Calculated properties

The removal of one surface atom as H2O(g) on amorphous HfO2 with 6.7 OH per nm², after adsorbing 5.0 HF per nm² (1.20 nm² cell) was studied in HSE06//r2SCAN+rVV10 (remark: not checked against measurements; a rebuilt layer, which a real surface needn't reach; an upper bound; one patch of a glass that a learned potential made), where its energy required for removal at the least strongly held site found, any ligands being taken from the surface equals 0.52 eV.